r²SCAN + T-matrix and Boltzmann transport predicts that As on the Zn site (As_Zn) in zincite (zinc monoxide) (1×10²⁰ cm⁻³ of defects in the +1 charge state, neglecting phonon-carrier scattering) (remark: this method missed its lab check on dopants that give free carriers; the defect's scattering is probably a little low) has a mean phonon-defect scattering rate (1.5 THz) of 32 ns⁻¹, a mean phonon-defect scattering rate (2 THz) of 110 ns⁻¹, a mean phonon-defect scattering rate (3 THz) of 64 ns⁻¹ and a mean phonon-defect scattering rate (4 THz) of 69 ns⁻¹.

HSE06 (partly with r²SCAN force constants) + T-matrix and Boltzmann transport gives F on the As site (F_As) in zinc-blende aluminium arsenide (space group F4̄3m, cubic) (off-centre F configuration, q = +2, n_def = 1 × 10^20 cm^-3, phonon–electron scattering omitted) (remark: the same calculation in r2SCAN missed its lab check on dopants that give free carriers; the defect's scattering is probably a little low) a mean phonon-defect scattering rate (0.5 THz) of 0.086 ns⁻¹, a mean phonon-defect scattering rate (1 THz) of 1.6 ns⁻¹, a mean phonon-defect scattering rate (1.5 THz) of 11 ns⁻¹, a mean phonon-defect scattering rate (2 THz) of 58 ns⁻¹, a mean phonon-defect scattering rate (3 THz) of 100 ns⁻¹ and a mean phonon-defect scattering rate (4 THz) of 120 ns⁻¹.

HSE06 (partly with r²SCAN force constants) + T-matrix and Boltzmann transport gives Mo on the C site (Mo_C) in 4H-carborundum (space group P6₃mc, hexagonal) (4H structure, Mo relaxed to an interstitial-like position next to the vacant hexagonal carbon site, defect charge +2, 1×10²⁰ defects per cm³, excluding scattering by free carriers) (remark: the same calculation in r2SCAN missed its lab check on dopants that give free carriers; the defect's scattering is probably a little low; from a small supercell, whose images affect the defect strongly) a mean phonon-defect scattering rate (2 THz) of 1.8 ns⁻¹, a mean phonon-defect scattering rate (3 THz) of 93 ns⁻¹, a mean phonon-defect scattering rate (4 THz) of 59 ns⁻¹, a mean phonon-defect scattering rate (6 THz) of 230 ns⁻¹, a mean phonon-defect scattering rate (8 THz) of 230 ns⁻¹ and a mean phonon-defect scattering rate (12 THz) of 200 ns⁻¹.

PBEsol (partly with r²SCAN force constants) + T-matrix and Boltzmann transport gives V_Ga in monoclinic gallium sesquioxide (1 × 10²⁰ defects per cm³ on tetrahedral gallium sites, each of charge -3, excluding scattering by free electrons and holes) (remark: the same calculation in r2SCAN missed its lab check on dopants that give free carriers; the defect's scattering is probably a little low; the change in the bonds probably reaches beyond the atoms calculated; a lower structure may have been missed; this charge state may not be the stable one) a mean phonon-defect scattering rate (1.5 THz) of 8.3 ns⁻¹, a mean phonon-defect scattering rate (2 THz) of 31 ns⁻¹, a mean phonon-defect scattering rate (3 THz) of 130 ns⁻¹, a mean phonon-defect scattering rate (4 THz) of 140 ns⁻¹ and a mean phonon-defect scattering rate (6 THz) of 130 ns⁻¹.